Computed values

DFT-PBE run on Li3Au (Fm-3m), Ga substituting for Li (next to 8 Li), 1 in 24 finished: electronic DOS in a window of about ±0.4 eV centered on the Fermi energy = 0.330 states/eV per atom
DFT-PBEsol run on NbTaC (P3m1, #156), neutral carbon vacancy, 27-atom supercell finished: electronic DOS in a window of about ±0.4 eV centered on the Fermi energy = 0.496 states/eV per atom
DFT-PBEsol run on Zr3NbC4 (R-3m), neutral Nb-on-Zr antisite (site 2 of 2), 32-atom cell finished: electronic DOS in a window of about ±0.4 eV centered on the Fermi energy = 0.260 states/eV per atom
BLYP run on Ti₃Se₄ (P6₃/m, #176), tellurium on the selenium site (4-fold site), sublattice concentration 1/16 finished: electronic DOS in a window of about ±0.4 eV centered on the Fermi energy = 0.613 states/eV per atom
rev-vdW-DF2 run on NbWMo2Se8 (P-6m2), Bi substituting for Se (site 4 of 4), 1 in 24 finished: electronic DOS in a window of about ±0.4 eV centered on the Fermi energy = 0.387 states/eV per atom
optB88-vdW run on ordered W₀.₅Mo₀.₅N (P3m1, #156), neutral tungsten vacancy (site 1 of 2), 32-atom supercell finished: electronic DOS in a window of about ±0.4 eV centered on the Fermi energy = 0.373 states/eV per atom
DFT-PBEsol run on PtNi2 (Immm), neutral Pt-on-Ni antisite, 27-atom cell finished: electronic DOS in a window of about ±0.4 eV centered on the Fermi energy = 1.405 states/eV per atom, spin polarization around the Fermi energy = -50.21 %, largest atomic spin magnetic moment = 0.782 μB
DFT-PBE run on PtTe (R-3m, #166), neutral tellurium vacancy, 28-atom supercell finished: electronic DOS in a window of about ±0.4 eV centered on the Fermi energy = 0.513 states/eV per atom